First-principles data

Crystal, Space group, System, Method, Remark, Site-projected net spin of p character (PAW sphere) [electrons]
HZO (HfZrO4), Pc, "aluminum at the hafnium position complexed with titanium at the hafnium position, polar orthorhombic phase, Hf and Zr in alternate (001) planes, charge 0, spin 1/2, about C1 symmetry, nucleus: O with 1 Al at 1.87 Å, 1 Zr at 2.25 Å and 1 Ti at 2.71 Å, with the most spin", DFT-HSE06, "a lower, rearranged state exists", 0.609
θ-Al2O3, C2/m, "Ga on Al's site next to interstitial H, charge 0, spin 1/2, on the Al site with 4 O at a mean 1.77 Å, about C1 symmetry, nucleus: O with 1 H at 1.49 Å and 3 Al at 1.79 to 1.93 Å, 1.49 Å from the atom with the most spin", DFT-HSE06, this charge is never the stable one, 0.153
monoclinic hafnium oxide, P2_1/c, "aluminum at the hafnium position complexed with silicon at the hafnium position, charge 0, spin 1/2, about C1 symmetry, nucleus: O with 1 Si at 1.66 Å and 2 Hf at 2.19 to 2.71 Å, 2.13 Å from the atom with the most spin", DFT-HSE06, "a lower, rearranged state exists", 0.310
hexagonal lanthanum oxide, -, "aluminum at the lanthanum position complexed with aluminum at the lanthanum position, charge +1, spin 1/2, about C1 symmetry, nucleus: O with 4 La at 2.37 to 2.48 Å, 2.96 Å from the atom with the most spin", DFT-HSE06, -, 0.021